DFT (r2SCAN) run on Sc7BiP5 (Cmcm) finished: Bader partial charge averaged over Sc sites = 1.57 e, Bader partial charge averaged over Bi sites = -1.70 e, Bader partial charge averaged over P sites = -1.85 e
hybrid DFT (HSE06) run on Ru3IrO8 (Immm) finished: computed smallest direct gap = 0.25 eV
r2SCAN+U run on ZnNi2TeO6 (Pnnm) finished: B/G ratio = 2.18, longitudinal speed of sound = 6.63 km/s, shear-wave speed cs = 3.54 km/s, average sound velocity = 3.95 km/s, Debye temperature θD = 531 K, κ_min = 1.6 W/(m·K)
DFT (r2SCAN) run on LiCrHfS4 (Imma) finished: magnetic moment per atom = 0.0 μB/atom